Calculated properties

| Crystal | Symmetry | Theory | Result |
|---|---|---|---|
| Y2NiAs2 | P63/mmc | r2SCAN meta-GGA | mean Bader basin volume (Y) 15.3 Å³; mean Bader basin volume (Ni) 15.7 Å³; mean Bader basin volume (As) 28.5 Å³ |
| KLi2CeBr6 | R3 | r2SCAN+U | mean Bader basin volume (K) 21.9 Å³; mean Bader basin volume (Li) 4.2 Å³; mean Bader basin volume (Ce) 21.7 Å³; mean Bader basin volume (Br) 41.7 Å³ |
| Mg₄CdSe₅ | P3m1 | r2SCAN+rVV10 | mean Bader basin volume (Mg) 6.8 Å³; mean Bader basin volume (Cd) 21.6 Å³; mean Bader basin volume (Se) 43.3 Å³ |
| Zr₅Ti₅Ge₆ | Amm2 | r2SCAN meta-GGA | mean Bader basin volume (Zr) 17.1 Å³; mean Bader basin volume (Ti) 11.8 Å³; mean Bader basin volume (Ge) 23.4 Å³ |
| MgCuGa₂ | R3m | r2SCAN meta-GGA | mean Bader basin volume (Mg) 6.7 Å³; mean Bader basin volume (Cu) 18.3 Å³; mean Bader basin volume (Ga) 21.5 Å³ |
| RbCrSnTe₃ | P2₁/m | r2SCAN+rVV10 | mean Bader basin volume (Rb) 30.3 Å³; mean Bader basin volume (Cr) 12.8 Å³; mean Bader basin volume (Sn) 26.4 Å³; mean Bader basin volume (Te) 42.8 Å³ |
| Remeika phase Sm₃Ir₄Sn₁₃ | - | r2SCAN meta-GGA | mean Bader basin volume (Sm) 19.6 Å³; mean Bader basin volume (Ir) 23.7 Å³; mean Bader basin volume (Sn) 23.6 Å³ |
| ScRuSn | I4/mmm | r2SCAN meta-GGA | mean Bader basin volume (Sc) 11.8 Å³; mean Bader basin volume (Ru) 20.0 Å³; mean Bader basin volume (Sn) 29.2 Å³ |
| Bi₃Sb | R3m | r2SCAN+rVV10 | mean Bader basin volume (Bi) 34.4 Å³; mean Bader basin volume (Sb) 34.2 Å³ |
| K₂YF₅ | Pnma | r2SCAN meta-GGA | mean Bader basin volume (K) 18.3 Å³; mean Bader basin volume (Y) 12.1 Å³; mean Bader basin volume (F) 15.7 Å³ |
| BaSr₂SnN | P4/mmm | r2SCAN+rVV10 | mean Bader basin volume (Ba) 28.1 Å³; mean Bader basin volume (Sr) 21.2 Å³; mean Bader basin volume (Sn) 58.3 Å³; mean Bader basin volume (N) 19.8 Å³ |
| Mg₃Ag₄In₂ | P-3m1 | r2SCAN meta-GGA | mean Bader basin volume (Mg) 6.6 Å³; mean Bader basin volume (Ag) 25.3 Å³; mean Bader basin volume (In) 24.6 Å³ |
| Sc₂InIO₈ | Cmmm | r2SCAN meta-GGA | mean Bader basin volume (Sc) 8.5 Å³; mean Bader basin volume (In) 11.9 Å³; mean Bader basin volume (I) 8.3 Å³; mean Bader basin volume (O) 13.5 Å³ |
| Hf₃TiIn₄ | Pmna | r2SCAN meta-GGA | mean Bader basin volume (Hf) 19.5 Å³; mean Bader basin volume (Ti) 14.8 Å³; mean Bader basin volume (In) 24.2 Å³ |
| Ba3Sc2O5Te | P4/mmm | r2SCAN meta-GGA | mean Bader basin volume (Ba) 24.1 Å³; mean Bader basin volume (Sc) 9.2 Å³; mean Bader basin volume (O) 14.8 Å³; mean Bader basin volume (Te) 44.9 Å³ |
| Y₈InSn₅ | I-4 | r2SCAN meta-GGA | mean Bader basin volume (Y) 18.4 Å³; mean Bader basin volume (In) 41.9 Å³; mean Bader basin volume (Sn) 42.8 Å³ |